formula	theory	remark	thermochemical threshold energy at 0 K [eV]
dissociative electron attachment to gas-phase WSF₂ yielding S⁻ and WF₂	ωB97M-V//ωB97X-D3(BJ)	not checked against measurements; unsure, as CCSD(T) disagrees; a ground state's spin is unsure	2.97
O⁻ formation from gaseous FeO(OH)₂ by electron-induced ion-pair dissociation, leaving Fe(OH)₂⁺	B2GP-PLYP-D3(BJ)//ωB97X-D3(BJ)	not checked against measurements; the double hybrid and the other functionals disagree; spin-contaminated	9.58